Computed values

Crystal & Space group & Case & Theory & Result \\
\hline
ThPbI2Br4 & Cc & - & r²SCAN & average nearest-neighbor distance around I (CN = 2) 3.136 angstrom; average nearest-neighbor distance around Br (CN = 2) 2.963 angstrom \\
Lu2TiO5 & P21/m & neutral Ti interstitial, 32-atom cell & r²SCAN & displacement d_max of the most displaced host atom 0.362 angstrom \\
Ti2NiO5 (001) & Cmcm, #63 & d_slab = 4.9 Å & EV93 & highest spin moment of any atom 1.596 μ_B \\
ordered Ba0.125Sr0.125Ca0.75Se & Imm2, #44 & - & HSE & volume 28 A^3/atom \\